Computed values

orthorhombic SnS (space group Pca2<sub>1</sub>) by G0W0 from r²SCAN (with r²SCAN's spin-orbit coupling added) -> minimum vertical band gap from one-shot GW with spin-orbit coupling 1.39 eV, calculated difference between the direct and fundamental band gaps (G0W0+SOC) 0.00 eV
KNaSnS3 (space group Pnma) by HSE06 hybrid DFT -> calculated E<sub>g</sub>^dir 2.04 eV, calculated band gap with SOC 2.04 eV
monoclinic Nb<sub>2</sub>AlLi<sub>7</sub>O<sub>10</sub> (space group P2/c) by HSE06 hybrid DFT -> calculated band-gap energy 4.43 eV
triclinic Ti<sub>15</sub>PdK<sub>16</sub>S<sub>40</sub> (space group P1) by r²SCANh -> calculated band gap with SOC 1.99 eV, theoretical density 2.47 g/cc, energy above the lowest-energy combination of other phases 36 meV per atom